F/Si(100)-(2×1) with F-Si-Si-F dimers, etch step (*Si)2(*SiF)Si• + HCl(g) → (*Si)2(*SiF)SiCl + H(g) (the dangling bond taking Cl from HCl), simulation box with 1.18 nm² in-plane area by transition-state theory on HSE06-D3(BJ)//r2SCAN+rVV10 with a ωB97M-V cluster correction (remark: r2SCAN+rVV10 missed its lab check on barriers; semilocal DFT tends to lower or remove radicals' barriers) -> log base 10 of the number of barrier crossings per second per open site from the gas at 25 °C and 1 Torr -8.9, log base 10 of the number of barrier crossings per second per open site from the gas at 250 °C and 1 Torr -3.3, log base 10 of the number of barrier crossings per second per open site from the gas at 600 °C and 1 Torr -0.1, base-10 logarithm of the first-order rate constant in s⁻¹ for reaction of the adsorbed reactant at 25 °C -3.5, base-10 logarithm of the first-order rate constant in s⁻¹ for reaction of the adsorbed reactant at 250 °C 3.8, base-10 logarithm of the first-order rate constant in s⁻¹ for reaction of the adsorbed reactant at 600 °C 7.7
clean Si(001)-(2×1) with one Sn atom in the nearest equivalent top-layer site not bonded to the reaction site, reaction PH3(g) → PH2* + H* (dissociative adsorption) at the two atoms of one dimer (bare Si and bare Si), slab model with a 2.36 nm² lateral cell by transition-state theory on r2SCAN+rVV10 (remark: this method missed its lab check on barriers) -> decadic logarithm of the rate per available site in 1/s, from the gas phase over the barrier, at 1 Torr and 800 °C 4.6, decadic logarithm of the rate per available site in 1/s, from the gas phase over the barrier, at 1 Torr and 1000 °C 4.4
clean Rh(111) surface, etch step HF(g) → F (on 3 Rh) + H (on 3 Rh) (HF breaking its H-F bond), periodic surface cell, 0.99 nm² in area by transition-state theory on r2SCAN+rVV10 (remark: not checked against measurements; r2SCAN+rVV10's magnetism here may be an artefact) -> log10 of the rate in s⁻¹ at which a free site reacts over the barrier with the gas at 1 Torr, 25 °C 0.8, log10 of the rate in s⁻¹ at which a free site reacts over the barrier with the gas at 1 Torr, 250 °C 1.9, log10 of the rate in s⁻¹ at which a free site reacts over the barrier with the gas at 1 Torr, 600 °C 2.7, log10 of the first-order rate constant in s⁻¹ for reaction of the adsorbed reactant at 25 °C 4.6, log10 of the first-order rate constant in s⁻¹ for reaction of the adsorbed reactant at 250 °C 7.5, log10 of the first-order rate constant in s⁻¹ for reaction of the adsorbed reactant at 600 °C 9.1
Cl-terminated Si(001)-(2×1), reaction H(g) + Cl* → HCl(g) (abstraction by a radical) at a surface Ge atom next to Ge, slab model with a 2.36 nm² lateral cell by transition-state theory on HSE06-D3(BJ)//r2SCAN+rVV10 with a CCSD(T) cluster correction (remark: r2SCAN+rVV10 missed its lab check on barriers) -> decadic logarithm of the rate per available site in 1/s, from the gas phase over the barrier, at 1 Torr and 400 °C 4.3, decadic logarithm of the rate per available site in 1/s, from the gas phase over the barrier, at 1 Torr and 600 °C 4.8, decadic logarithm of the rate per available site in 1/s, from the gas phase over the barrier, at 1 Torr and 800 °C 5.1, decadic logarithm of the rate per available site in 1/s, from the gas phase over the barrier, at 1 Torr and 1000 °C 5.3
fluorine-terminated (110) face of rutile TiO2 with 5.2 bridging and 5.2 singly coordinated F per nm², etch step *TiF2 + HCl(g) → *TiF2-Cl + H (on 1 O) (HCl splitting its H-Cl bond), Ti–O = 1.86/1.90/1.90/2.02 Å and Ti–F = 1.97/1.97 Å for one Ti of the site before the step, 1.15 nm² supercell by transition-state theory on r2SCAN+rVV10 (remark: not checked against measurements; a lower path may exist; a surface atom is also pulled from its site; sensitive to the slab's thickness; the surface is metastable, as it has a lower form) -> log10 of the rate in s⁻¹ at which a free site reacts over the barrier with the gas at 1 Torr, 25 °C -17.4, log10 of the rate in s⁻¹ at which a free site reacts over the barrier with the gas at 1 Torr, 250 °C -9.1, log10 of the rate in s⁻¹ at which a free site reacts over the barrier with the gas at 1 Torr, 600 °C -4.6, log10 of the first-order rate constant in s⁻¹ for reaction of the adsorbed reactant at 25 °C -11.7, log10 of the first-order rate constant in s⁻¹ for reaction of the adsorbed reactant at 250 °C -2.1
otherwise H-covered Ge(110), reaction GeH3CH3(g) → GeH2CH3* + H* (dissociative adsorption) at two bonded surface atoms (bare Ge and bare Ge), 1.36 nm² cell by transition-state theory on rev-vdW-DF2//r2SCAN+rVV10 (remark: r2SCAN+rVV10 missed its lab check on barriers) -> decadic logarithm of the rate per available site in 1/s, from the gas phase over the barrier, at 1 Torr and 300 °C -2.7, decadic logarithm of the rate per available site in 1/s, from the gas phase over the barrier, at 1 Torr and 400 °C -2.0, decadic logarithm of the rate per available site in 1/s, from the gas phase over the barrier, at 1 Torr and 500 °C -1.5, log₁₀ of the first-order rate constant for reaction from the adsorbed state, in s⁻¹, at 300 °C 5.1, log₁₀ of the first-order rate constant for reaction from the adsorbed state, in s⁻¹, at 400 °C 6.1, log₁₀ of the first-order rate constant for reaction from the adsorbed state, in s⁻¹, at 500 °C 6.9
α-cristobalite SiO2(101) with 4.9 Si-H per nm², etch step (*O)3SiH + HCl(g) → (*O)2SiHCl + *OH (HCl breaking the Si-O back bond), 1.63 nm² cell by transition-state theory on HSE06-D3(BJ)//r2SCAN+rVV10 with a CCSD(T) cluster correction (remark: r2SCAN+rVV10 missed its lab check on barriers) -> log base 10 of the number of barrier crossings per second per open site from the gas at 25 °C and 1 Torr -20.4, log base 10 of the number of barrier crossings per second per open site from the gas at 250 °C and 1 Torr -10.7, log base 10 of the number of barrier crossings per second per open site from the gas at 600 °C and 1 Torr -5.4, base-10 logarithm of the first-order rate constant in s⁻¹ for reaction of the adsorbed reactant at 25 °C -14.8, base-10 logarithm of the first-order rate constant in s⁻¹ for reaction of the adsorbed reactant at 250 °C -3.6
hydroxylated wurtzite ZnO(0001), OH_br density = 5.6 nm⁻² (br = bridging), reaction O-ZnEt* + H2O → O-Zn(OH)* + C2H6 (co-reactant's ligand exchange; following O-H* + ZnEt2 → O-ZnEt* + C2H6; the grafted Zn is bonded to one O and one OH of the surface), slab model with a 1.08 nm² lateral cell by transition-state theory on HSE06-D3(BJ)//r2SCAN+rVV10 (remark: r2SCAN+rVV10 missed its lab check on barriers; the barrier may be largely the molecule's release from another site; the polar slab has an unscreened field) -> decadic logarithm of the rate per available site in 1/s, from the gas phase over the barrier, at 1 Torr and 200 °C 1.4, decadic logarithm of the rate per available site in 1/s, from the gas phase over the barrier, at 1 Torr and 300 °C 1.2, decadic logarithm of the rate per available site in 1/s, from the gas phase over the barrier, at 1 Torr and 400 °C 1.1, log₁₀ of the first-order rate constant for reaction from the adsorbed state, in s⁻¹, at 100 °C -1.2, log₁₀ of the first-order rate constant for reaction from the adsorbed state, in s⁻¹, at 200 °C 1.6, log₁₀ of the first-order rate constant for reaction from the adsorbed state, in s⁻¹, at 300 °C 3.5
adsorbate-free Ge(001)-(2×1), reaction PH3(g) → PH2* + H* (dissociative adsorption; PH2 goes to the Ge atom and H to the Sn atom) at the two atoms of one dimer (bare Ge and bare Sn), slab model with a 2.56 nm² lateral cell by transition-state theory on r2SCAN+rVV10 (remark: this method missed its lab check on barriers) -> decadic logarithm of the rate per available site in 1/s, from the gas phase over the barrier, at 1 Torr and 300 °C 2.0, decadic logarithm of the rate per available site in 1/s, from the gas phase over the barrier, at 1 Torr and 400 °C 2.0, decadic logarithm of the rate per available site in 1/s, from the gas phase over the barrier, at 1 Torr and 500 °C 2.0, log₁₀ of the first-order rate constant for reaction from the adsorbed state, in s⁻¹, at 300 °C 3.4, log₁₀ of the first-order rate constant for reaction from the adsorbed state, in s⁻¹, at 400 °C 4.7, log₁₀ of the first-order rate constant for reaction from the adsorbed state, in s⁻¹, at 500 °C 5.7
pristine (111) facet of bixbyite-phase In2O3, etch step CH3Cl(g) → CH3 (on 1 O) + Cl (on 2 In) (CH3Cl breaking its C-Cl bond), simulation box with 1.78 nm² in-plane area by transition-state theory on HSE06-D3(BJ)//r2SCAN+rVV10 (remark: not checked against measurements) -> log base 10 of the number of barrier crossings per second per open site from the gas at 250 °C and 1 Torr -7.4, log base 10 of the number of barrier crossings per second per open site from the gas at 600 °C and 1 Torr -3.4, base-10 logarithm of the first-order rate constant in s⁻¹ for reaction of the adsorbed reactant at 25 °C -16.6, base-10 logarithm of the first-order rate constant in s⁻¹ for reaction of the adsorbed reactant at 250 °C -4.2, base-10 logarithm of the first-order rate constant in s⁻¹ for reaction of the adsorbed reactant at 600 °C 2.5
Si(001)-(2×1) with H on the surrounding sites and one subsurface C atom right under the reaction site, reaction SiHCl3(g) → SiHCl2* + Cl* (dissociative adsorption) at the two atoms of one dimer (bare Si and bare Si), slab model with a 2.36 nm² lateral cell by transition-state theory on RPBE//r2SCAN+rVV10 (remark: r2SCAN+rVV10 missed its lab check on barriers) -> decadic logarithm of the rate per available site in 1/s, from the gas phase over the barrier, at 1 Torr and 400 °C -2.9, decadic logarithm of the rate per available site in 1/s, from the gas phase over the barrier, at 1 Torr and 600 °C -1.9, decadic logarithm of the rate per available site in 1/s, from the gas phase over the barrier, at 1 Torr and 800 °C -1.3, decadic logarithm of the rate per available site in 1/s, from the gas phase over the barrier, at 1 Torr and 1000 °C -0.8
a-HfO2 with 6.7 F/nm², ligand transfer F* + SnCl4 → Cl* + SnFCl3, which hands Cl to a top Hf atom (originally bonded to 5 F and 1 O), periodic surface cell, 1.19 nm² in area by transition-state theory on RPBE//r2SCAN+rVV10 (remark: r2SCAN+rVV10 missed its lab check on barriers; a higher saddle may lie on the way; a lower path may exist; one patch of a glass that a learned potential made; the barrier may be largely the molecule's release from another site; the products lie above the transition state; the surface is metastable, as it has a lower form) -> log10 of the rate in s⁻¹ at which a free site reacts over the barrier with the gas at 1 Torr, 150 °C -14.9, log10 of the rate in s⁻¹ at which a free site reacts over the barrier with the gas at 1 Torr, 250 °C -12.1, log10 of the rate in s⁻¹ at which a free site reacts over the barrier with the gas at 1 Torr, 350 °C -10.2
Si0.75Ge0.25 (001) 2x1, clean, fully strained to Si, in-plane strain −1.0%, reaction AsH3(g) → AsH2* + H* (dissociative adsorption; AsH2 goes to the Si atom and H to the Ge atom) at the two atoms of one dimer (bare Si and bare Ge), slab model with a 2.36 nm² lateral cell by transition-state theory on RPBE//r2SCAN+rVV10 (remark: r2SCAN+rVV10 missed its lab check on barriers; one random arrangement of the alloy) -> decadic logarithm of the rate per available site in 1/s, from the gas phase over the barrier, at 1 Torr and 400 °C -0.3, decadic logarithm of the rate per available site in 1/s, from the gas phase over the barrier, at 1 Torr and 600 °C 0.3, decadic logarithm of the rate per available site in 1/s, from the gas phase over the barrier, at 1 Torr and 800 °C 0.8, decadic logarithm of the rate per available site in 1/s, from the gas phase over the barrier, at 1 Torr and 1000 °C 1.1, log₁₀ of the first-order rate constant for reaction from the adsorbed state, in s⁻¹, at 400 °C 7.9, log₁₀ of the first-order rate constant for reaction from the adsorbed state, in s⁻¹, at 600 °C 9.0
AlN(10-10) terminated by Al–NH2 and N–H groups (one per surface Al and N, respectively), reaction NH2* + H2S → SH* + NH3 (surface group's replacement), simulation box cross-sectional area: 0.93 nm2 by transition-state theory on r2SCAN+rVV10 (remark: not checked against measurements) -> decadic logarithm of the rate of passage over the barrier (s⁻¹ per empty site) starting from gas at 1 Torr and 100 °C -8.9, decadic logarithm of the rate of passage over the barrier (s⁻¹ per empty site) starting from gas at 1 Torr and 200 °C -6.7, decadic logarithm of the rate of passage over the barrier (s⁻¹ per empty site) starting from gas at 1 Torr and 300 °C -5.2, decadic logarithm of the rate of passage over the barrier (s⁻¹ per empty site) starting from gas at 1 Torr and 400 °C -4.2, log10 of the rate constant of crossing the barrier in s⁻¹ (from an intermediate, 100 °C) -3.3, log10 of the rate constant of crossing the barrier in s⁻¹ (from an intermediate, 200 °C) 0.0
m-WO3(001), clean surface, etch step COF2(g) → COF (on 1 O) + F (on 1 W) (COF2 breaking its C-F bond), periodic surface cell, 1.08 nm² in area by transition-state theory on r2SCAN+rVV10 (remark: not checked against measurements; a higher saddle may lie on the way) -> log10 of the rate in s⁻¹ at which a free site reacts over the barrier with the gas at 1 Torr, 250 °C -4.0, log10 of the rate in s⁻¹ at which a free site reacts over the barrier with the gas at 1 Torr, 600 °C -2.0, log10 of the first-order rate constant in s⁻¹ for reaction of the adsorbed reactant at 25 °C -8.4, log10 of the first-order rate constant in s⁻¹ for reaction of the adsorbed reactant at 250 °C 0.3, log10 of the first-order rate constant in s⁻¹ for reaction of the adsorbed reactant at 600 °C 5.0
N-adatom 2×2 surface of GaN(0001), covered with H, reaction CH3(g) + H* → CH4(g) (abstraction by a radical) at a surface N adatom, slab model with a 1.05 nm² lateral cell by transition-state theory on r2SCAN+rVV10 (remark: this method missed its lab check on barriers; a higher saddle may lie on the way; the barrier may be largely the molecule's release from another site) -> decadic logarithm of the rate per available site in 1/s, from the gas phase over the barrier, at 1 Torr and 700 °C 2.1, decadic logarithm of the rate per available site in 1/s, from the gas phase over the barrier, at 1 Torr and 900 °C 2.5, decadic logarithm of the rate per available site in 1/s, from the gas phase over the barrier, at 1 Torr and 1100 °C 2.8